Calculated properties

Task: estimate the r²SCAN result for an O atom (bonded to 1 In, 1 Ga and 1 Zn; 3.66 Å from the defect) at interstitial H (charge -1; as a hydroxyl; nearest metals Ga at 2.3 Å, Zn at 2.4 Å, In at 2.6 Å, Zn at 2.9 Å and In at 3.0 Å) in low-density a-InGaZnO₄ (ρ = 4.75 g/cm³) (remark: not checked against measurements; a learned potential made the glass; metals trap two of the electrons, and in HSE06 such forms are almost never as stable as charge +1; without the cell's charged background, about 0.2 eV higher per unit of positive charge; with the core hole its sign may differ).
Answer: initial-state ΔBE(O 1s) vs. the O mean in the defect-free film -0.47 eV and initial-state oxygen 1s core-electron binding energy minus that of the same atom without the defect -0.01 eV

Q: What does HSE06 on r2SCAN geometries give for an O atom (bonded to 1 In and 3 Zn; 3.31 Å from the defect) at interstitial H (charge +1; as a hydroxyl; nearest metals In at 2.5 Å, Zn at 2.5 Å, In at 2.7 Å, In at 2.7 Å and Zn at 2.7 Å) in amorphous oxide with a metal composition of In:Ga:Zn = 1:1:2 (remark: such values missed their lab check; a learned potential made the glass)?
A: The ¹⁷O quadrupolar coupling constant C_Q is 2.43 MHz.

Q: What does scalar-relativistic LDA give for an isolated neutral Ru–Cd atom pair (lowest state found, E(AB) − E(A) − E(B)) (remark: not checked against measurements)?
A: The interaction energy ΔE_int at 0.8 Å is 575.6 eV, the interaction energy ΔE_int at 0.9 Å is 348.1 eV, the interaction energy ΔE_int at 1 Å is 219.3 eV, the interaction energy ΔE_int at 1.1 Å is 141.8 eV, the interaction energy ΔE_int at 1.2 Å is 92.25 eV and the interaction energy ΔE_int at 1.3 Å is 59.82 eV.

Q: What does transition-state theory with Eckart tunneling on r2SCAN-D4//ωB97X-D3(BJ) give for the gas-phase abstraction Ir(MeCp)(chd) + OH → Ir(cyclo[C(CH2)CHCHCHCH])(chd) + H2O (chd: 1,3-cyclohexadiene) (remark: not checked against measurements)?
A: The common logarithm of the high-pressure limiting rate coefficient in cm³ molecule⁻¹ s⁻¹ at 100 °C is -9.3, the common logarithm of the high-pressure limiting rate coefficient in cm³ molecule⁻¹ s⁻¹ at 200 °C is -9.4, the common logarithm of the high-pressure limiting rate coefficient in cm³ molecule⁻¹ s⁻¹ at 300 °C is -9.8 and the common logarithm of the high-pressure limiting rate coefficient in cm³ molecule⁻¹ s⁻¹ at 400 °C is -10.1.

Task: estimate the ωB97M-V//ωB97X-D3(BJ) result for the gas-phase dissociation SiEtCl3⁺ → SiEtCl2 + Cl⁺ (remark: not checked against measurements).
Answer: energy change on dissociation at 0 K 7.74 eV

Task: estimate the ωB97M-V//ωB97X-D3(BJ) result for the gas-phase dissociation Ti(C5Me5)(OMe)2⁻ → Ti(C5Me5)(OMe)⁻ + OCH3 (remark: not checked against measurements; a ground state's spin is unsure; more diffuse functions might bind the anion more; the ion is at best metastable).
Answer: energy change on dissociation at 0 K 4.27 eV

Task: estimate the optB88-vdW//rev-vdW-DF2 result for adsorbed N₂H₄ on Mo(110) with preadsorbed (CH₃)₃CN at 1.7 per nm² (slab cell with a surface area of 1.75 nm²) (remark: the same calculation in rev-vdW-DF2 missed its lab check on clean surfaces).
Answer: adsorption energy ΔE_ads (exothermic negative) -1.63 eV

Task: estimate the r2SCAN-D4//ωB97X-D3(BJ) result for the splitting of a free C₅F₁₂ molecule into neutral CF₃CFCF₂CF₂CF₃ and F fragments (parent molecule: perfluoropentane) (remark: not checked against measurements).
Answer: dissociation energy at 0 K 4.74 eV

Q: What does r2SCAN+rVV10 give for the reaction Si-CH3 + HBr → Si-Br + CH4 of one molecule with one Si-CH3 bond in hydrogenated a-SiCN containing 39 atom % H (Si₃₆N₂₂C₂₈H₅₄ supercell) (for a single Si–C bond of 1.87 Å chosen as representative, the attacked Si having 1 H and 3 C nearest neighbours and the leaving C having 3 H and 1 Si, at 105°, 113° and 114° to the bond) (remark: not checked against measurements; the glass is a bond-switching model)?
A: The energy of the pre-reaction complex relative to the gas-phase molecule and the bare glass is -0.15 eV.

Q: What does PBE0-D3(BJ)//ωB97X-D3(BJ) give for the gas-phase dissociative electron attachment e⁻ + GaMe(OH)2 → GaMe(OH) + OH⁻ (remark: not checked against measurements)?
A: The 0 K thermochemical threshold energy is 2.74 eV.

Task: estimate the r²SCAN result for vacancy-compensated Sr-doped ZrO₂ (monoclinic, P21/c) with 6.25% Sr on cation sites and 3.12% vacancies on O sites (relaxed lattice parameters and positions (zero stress), one Zr₃₀Sr₂O₆₂ SQS, no configurational averaging) (remark: not checked against measurements).
Answer: shortest pseudocubic lattice parameter 5.183 angstrom, bpc (apc ≤ bpc ≤ cpc) 5.228 angstrom and longest pseudocubic lattice constant 5.367 angstrom

Q: What does scalar-relativistic ωB97M-V give for an isolated neutral He–Nb atom pair (lowest state found, E(AB) − E(A) − E(B)) (remark: not checked against measurements)?
A: The interaction energy ΔE_int at 0.7 Å is 74.09 eV, the interaction energy ΔE_int at 0.8 Å is 46.84 eV, the interaction energy ΔE_int at 0.9 Å is 30.40 eV, the interaction energy ΔE_int at 1 Å is 19.84 eV, the interaction energy ΔE_int at 1.1 Å is 12.83 eV and the interaction energy ΔE_int at 1.2 Å is 8.203 eV.

Task: estimate the PBEsol ΔSCF on r2SCAN+rVV10 geometries result for a Hf atom (in C6H18HfN3; bonded to 3 N, and to Ge of the surface) of the adsorbed product of the step Ge-H* + Hf(NMe2)4 → Ge-Hf(NMe2)3* + HNMe2 on H-terminated Ge(100)-(2×1) (one H per dimer atom) (adsorbed at an areal density of 0.78/nm²) (remark: its lab check passed, but had no case like this; its calibration, in a metal, may not carry over; the product may have lower forms; less sure, as electrons probably drifted into a level that the hole pulls down; less sure for a transition metal in a compound).
Answer: Hf 4f7/2 core-level binding energy (CLBE, from the surface's pre-adsorption vacuum level, aligned to one measured peak) 19.77 eV

Task: estimate the HSE06 (relaxed in HSE06) result for an O vacancy in amorphous In-Ga-Zn oxide (In:Ga:Zn = 3:2:1) (174-atom sample no. 7, Fermi level at the conduction band minimum, against ½O2) (remark: a learned potential made the glass; not checked against measurements).
Answer: E_f + Em (lowest formation energy, long-range migration barrier), q = +2 3.32 eV

Task: estimate the binary-encounter-Bethe (BEB) theory on Hartree-Fock orbitals with an ωB97M-V threshold result for gaseous MoOCl4 (name: tetrachlorooxomolybdenum) (remark: not checked against measurements; Hartree-Fock's electronic state may differ from DFT's).
Answer: peak electron-impact TICS 16.2 Å² and position of the maximum in the electron ionisation cross-section 78 eV

Task: estimate the HSE06 (partly with r2SCAN force constants) + T-matrix and Boltzmann transport result for a tantalum interstitial defect in 3C-SiC (q = +3, without phonon-carrier scattering) (remark: the same calculation in r2SCAN missed its lab check on dopants that give free carriers; the defect's scattering is probably a little low; may not be converged in the phonon mesh; from a small supercell, whose images affect the defect strongly; rough, as a distortion around the defect is nearly unstable).
Answer: κph (T = 300 K, n_def = 1 × 10¹⁷ cm⁻³) 534 W/(m K), lattice thermal conductivity κL (300 K, 1e18 defects/cm³) 485 W/(m K), lattice thermal conductivity κl (300 K, 1e19 defects/cm³) 319 W/(m K) and phononic thermal conductivity at 300 K with 1 × 10²⁰ defects per cubic centimeter 113 W/(m K)

Task: estimate the HSE06 result for a substitutional ruthenium impurity at the aluminum site in w-AlN (net spin moment: 1 μB for charge +2, 0 μB for charge +1).
Answer: ΔQ (+2/+1) 0.94 amu^½ Å and maximum atomic displacement between charge states +2 and +1 0.07 angstrom

Task: estimate the PBEsol + defect scattering theory result for off-center N on Si's site in PtSi (Pnma) (remark: not checked against measurements; the crystal distorts easily, so it may depend on the cell; a host atom left its site as it relaxed; may depend on the cell's size).
Answer: isotropic average of the dilute-limit defect resistivity per at.% 53.7 μΩ cm per at.%, a-axis residual resistivity per atomic percent in the dilute limit 40.8 μΩ cm per at.%, b-axis residual resistivity per atomic percent in the dilute limit 48.4 μΩ cm per at.% and c-axis residual resistivity per atomic percent in the dilute limit 71.8 μΩ cm per at.%

Q: What does r2SCAN+rVV10 give for P42/nmc-phase Hf₀.₅Zr₀.₅O₂ whose cation sites are 3.12% Be and whose O sites are 1.56% vacant, the vacancies compensating the dopant (in-plane cell vectors of the polar phase's (111) plane scaled by -2% biaxial strain, own orientation of lowest energy, one special quasi-random Zr₁₆Hf₁₅BeO₆₃ cell) (remark: not checked against measurements; the tetragonal cell is distorted, and is tetragonal only on average)?
A: The orientationally averaged ε∞ is 4.80.

Q: What does r2SCAN+rVV10 on rescaled rev-vdW-DF2 geometries give for Al in place of one Ni atom 0.3 Å below the Ni/Si-terminated NiSi(111) surface (axes b < a < c) (remark: the same calculation in rev-vdW-DF2 missed its lab check on pure metals)?
A: The substitution energy ΔE_sub (Al source: solid Al, Ni sink: bulk ferromagnetic Ni) is 0.79 eV and the segregation energy ΔE_seg referenced to a like site 4.0 Å beneath the surface (negative values favour this site) is -1.23 eV.

Q: What does scalar-relativistic Hartree-Fock give for an isolated neutral Rb–Au atom pair (collision: head-on, energy: CM frame, electronic state: lowest found) (remark: not checked against measurements)?
A: The distance of closest approach at 1 eV is 2.294 angstrom, the distance of closest approach at 3 eV is 2.098 angstrom, the distance of closest approach at 10 eV is 1.790 angstrom, the distance of closest approach at 30 eV is 1.503 angstrom, the distance of closest approach at 100 eV is 1.207 angstrom and the distance of closest approach at 300 eV is 0.961 angstrom.

Q: What does ωB97M-V/SMD//B3LYP-D4 give for the aqueous oxidation of the Si-Si bond of SiH2(OH)-SiH2BH3⁻ (a cluster model of boron-doped silicon) by HO2⁻ (1 M etchant, +3 explicit H2O, multi-step oxidation) (remark: this method missed its lab check; continuum solvation is poor at so high a charge)?
A: The free energy of activation ΔG_act (25 °C, max. rise from reactants or any prior minimum) is 53.9 kJ/mol, the decadic logarithm of the Eyring–Polanyi rate per bond in s⁻¹ at 25 °C with etchant at 1 mol dm⁻³ is 3.3 and the log10 of the dilute-limit bimolecular TST rate constant per bond in M⁻¹ s⁻¹ at 25 °C is 3.3.

Q: What does HSE06 ΔSCF give for a Si atom (bonded to 4 O at 1.59 to 1.61 Å; 1.4 Å into the amorphous SiO2 from the Si/SiO2 interface at the channel's lower face) in a stack of Si(001)-supported HfO₂/SiO₂ containing Al dopants (remark: atoms' shifts narrowly missed their lab check; one small model of the interface; the frozen core made Si's shifts 12% too large in test molecules; includes this model's interface dipole)?
A: The Si 2p XPS peak shift towards higher binding energy from the average position inside the elemental silicon is 3.45 eV.

Q: What does scalar-relativistic CCSD(T) give for an isolated neutral Ga–Hf atom pair (lowest state found, E(AB) − E(A) − E(B)) (remark: not checked against measurements)?
A: The interaction energy ΔE_int at 0.9 Å is 267.3 eV.